Formula  Method  Remark  ΔEr (each adsorbed species calculated separately) [eV]
the reaction Co(Cp)* → Co(cyclo[CCHCHCHCH])* + H* on Al/Co-terminated CoAl(110)  r²SCAN+rVV10//rev-vdW-DF2  this method puts whole depositions too far uphill; the energy of spin polarization is rev-vdW-DF2's; the slab's lower magnetic state isn't used  0.18
elementary step *Ti(NH3)F3 → *Ti(NH2)(HF)F2 on the N/Ti-terminated (100) surface of TiN  optB88-vdW//rev-vdW-DF2  this method puts whole depositions too far uphill  1.41
the reaction CH3NH* → CH3N* + H* on Si-terminated TaSi2(10-12)  rev-vdW-DF2  not checked against measurements  -0.22
scission of surface-bound CHNH2 into surface-bound NH2 and CH on Mo(321)  optB88-vdW//rev-vdW-DF2  not checked against measurements  -1.64